DFT results

crystal	space group	functional	⟨d⟩ from the Au site to its 12 NNs [Å]
monoclinic Au₄Al intermetallic	C2/m	DFT (PBEsol)	2.916